| compound | symmetry | system | theory | remark | defect formation enthalpy ΔH$_{f}$ [eV] |
|---|---|---|---|---|---|
| PbC$_{2}$N$_{2}$S$_{2}$ | C2/c | neutral $\mathrm{N_{C}}$, 28-atom host supercell, chemical potentials taken from the elemental phases | GGA-PBEsol | - | 1.4 |
| AuGaSe$_{2}$ | P4$_{2}$/m | neutral $\mathrm{V_{Se}}$, 32-atom host supercell, chemical potentials taken from the elemental phases | GGA-PBEsol | - | 1.5 |
| Sc$_{8}$As$_{3}$Te$_{4}$S | R-3m | neutral $\mathrm{V_{As}}$, 32-atom host supercell, chemical potentials taken from the elemental phases | r²SCAN | - | 4.3 |
| In$_{2}$SbBi | P-4m2 | neutral $\mathrm{Bi_{Sb}}$, 32-atom host supercell, chemical potentials taken from the elemental phases | optB88-vdW | doubtful: it includes the strain energy of another functional's geometry | 0.3 |
| La$_{2}$Rh$_{4}$ZnGa$_{3}$ | P-4m2 | neutral $\mathrm{V_{Ga}}$ (4-fold site), 30-atom host supercell, chemical potentials taken from the elemental phases | r2SCAN+rVV10+SOC | doubtful: it includes the strain energy of another functional's geometry | 2.5 |
| Fe$_{4}$Pt$_{3}$Ni$_{5}$ | Amm2 | neutral $\mathrm{Fe_{Pt}}$ (next to 6 Fe and 6 Ni), 24-atom host supercell, chemical potentials taken from the elemental phases | r2SCAN+rVV10 | - | 0.9 |
| Mg$_{5}$Rh$_{4}$In | P4/mmm | neutral $\mathrm{V_{Mg}}$ (site 1 of 3), 40-atom host supercell, chemical potentials taken from the elemental phases | optB88-vdW | doubtful: it includes the strain energy of another functional's geometry | 3.1 |
| BaCu$_{2}$Si | R-3m | neutral $\mathrm{V_{Si}}$, 32-atom host supercell, chemical potentials taken from the elemental phases | HSE | doubtful: it includes the strain energy of another functional's geometry | 2.4 |
| SrMg$_{2}$Zn$_{9}$ | C2/m | neutral $\mathrm{V_{Zn}}$ (site 1 of 3), 36-atom host supercell, chemical potentials taken from the elemental phases | vdW-DF2 | doubtful: it includes the strain energy of another functional's geometry | 0.0 |
| Sr$_{4}$Mg$_{3}$Al | P4/mmm | neutral $\mathrm{V_{Mg}}$ (14-fold site), 32-atom host supercell, chemical potentials taken from the elemental phases | r²SCAN | - | 0.6 |
| InAl$_{7}$As$_{8}$ | Pmm2 | neutral $\mathrm{As_{Al}}$ (site 3 of 5), 32-atom host supercell, chemical potentials taken from the elemental phases | HSE | doubtful: it includes the strain energy of another functional's geometry | 2.7 |
| NaMoO$_{2}$ | P-1 | neutral $\mathrm{V_{O}}$ (site 4 of 4), 32-atom host supercell, chemical potentials taken from the elemental phases | GGA-PBEsol | - | 5.3 |
| CaPb$_{4}$S$_{5}$ | I4/m | neutral $\mathrm{H_{i}}$, 40-atom host supercell, chemical potentials taken from the elemental phases | vdW-DF3-opt1 | doubtful: it includes the strain energy of another functional's geometry | 1.2 |
| MoO3 | P1 | neutral O vacancy (site 12 of 12), 32-atom cell, Mo-rich | SCAN+rVV10 | doubtful: it includes the strain energy of another functional's geometry | 0.2 |
| LaZnRhGe2 | I-4m2 | neutral Ge vacancy, 25-atom cell, from the pure elements | r²SCAN | - | 1.6 |
| Mg$_{2}$Cd$_{5}$ZnS$_{8}$ | Cm | neutral $\mathrm{Mg_{i}}$, 32-atom host supercell, chemical potentials taken from the elemental phases | HSE | - | 1.8 |
| GdAl$_{2}$Si$_{2}$ | P-3m1 | neutral $\mathrm{V_{Si}}$, 30-atom host supercell, chemical potentials taken from the elemental phases | MACE-MPA-0 (machine-learned potential) | - | 1.7 |
| TaRuSi | Pnma | neutral $\mathrm{V_{Ta}}$, 24-atom host supercell, chemical potentials taken from the elemental phases | PET-OMAD-S (machine-learned potential) | - | 3.6 |
| NiAuSn$_{4}$ | P4/mmm | neutral $\mathrm{Sn_{Au}}$, 24-atom host supercell, chemical potentials taken from the elemental phases | HSE | doubtful: it includes the strain energy of another functional's geometry | 1.4 |
| InGa$_{6}$Sb$_{7}$ | P1 | neutral $\mathrm{In_{Ga}}$ (site 1 of 6), 28-atom host supercell, chemical potentials taken from the elemental phases | PBEsol+D3(BJ) | doubtful: it includes the strain energy of another functional's geometry | 0.1 |
| SnGeSi$_{2}$Se$_{8}$ | C2 | neutral $\mathrm{V_{Se}}$ (site 3 of 4), 48-atom host supercell, chemical potentials taken from the elemental phases | PET-OMat-S (machine-learned potential) | - | 1.4 |
| Sc4Hf3ZrN8 | R-3m | neutral Hf vacancy, 32-atom cell, from the pure elements | r²SCAN | - | 3.9 |
| Ca2MgPd3Sb4 | P-4m2 | neutral Sb interstitial, 30-atom cell, from the pure elements | GGA-PBEsol | - | 1.6 |
| Sc$_{2}$ZrGaN | P4/mmm | neutral $\mathrm{Sc_{i}}$, 40-atom host supercell, chemical potentials taken from the elemental phases | HSE | doubtful: it includes the strain energy of another functional's geometry | 5.0 |
| Cs2AcLaS4 | P2/m | neutral Cs vacancy (site 1 of 2), 32-atom cell, from the pure elements | r²SCAN | - | 3.9 |
| AuAg$_{12}$In$_{2}$Sn | P4mm | neutral $\mathrm{Au_{i}}$, 32-atom host supercell, chemical potentials taken from the elemental phases | r²SCAN | - | 2.3 |
| HfAs | R3m | neutral $\mathrm{V_{As}}$ (site 2 of 2), supercell of 28 atoms, under hafnium-rich conditions | MACE-MPA-0 (machine-learned potential) | - | 1.1 |
| K2NaSbCl6 | R3 | neutral Cl interstitial, 30-atom cell, from the pure elements | DFT-LDA | doubtful: it includes the strain energy of another functional's geometry | 0.1 |
| Ta$_{4}$Nb$_{3}$VC$_{8}$ | P2/m | neutral $\mathrm{O_{i}}$, 32-atom host supercell, chemical potentials taken from the elemental phases | GGA-PBEsol | - | 2.2 |
| B$_{4}$P$_{2}$AsSb | P-4m2 | neutral $\mathrm{B_{P}}$, 32-atom host supercell, chemical potentials taken from the elemental phases | GGA-PBEsol | - | 2.7 |
| lanthanum dititanate (La$_{2}$Ti$_{2}$O$_{7}$) | C2/m | neutral $\mathrm{V_{O}}$ (site 1 of 3), 33-atom host supercell, chemical potentials taken from the elemental phases | DFT-LDA | doubtful: it includes the strain energy of another functional's geometry | 6.4 |
| Cr$_{5}$B$_{2}$Ge | I4/mcm | neutral $\mathrm{V_{B}}$, 32-atom host supercell, chemical potentials taken from the elemental phases | GGA-PBEsol | - | 2.3 |